DFT results

Compound & Symmetry & Case & Method & Calculated minimum direct energy gap [eV] \\
\hline
ZrHgCu$_{2}$S$_{2}$Te$_{2}$ & C2 & -1.5% uniaxial strain along [001] & optB88-vdW & 0.415 \\
GaRbAsH & P6$_{3}$mc & - & r2SCAN+D3(BJ) & 1.412 \\